{"compound": "Pt₄CuZn₃", "space_group": "I4/mmm", "system": "(110) plane strained biaxially by -1.5%", "method": "SOGGA", "density of states within about 0.2 eV of the Fermi energy [states/eV per atom]": 0.273}
{"compound": "Zr3ReAl3Si2", "space_group": "P-62m", "system": "+3% uniaxial strain along [0001], other dimensions held", "method": "HSE06", "density of states within about 0.2 eV of the Fermi energy [states/eV per atom]": 0.433, "strain-induced change in total energy [meV per atom]": 12.10, "uniaxial stress σ (positive in tension) [GPa]": 7.378}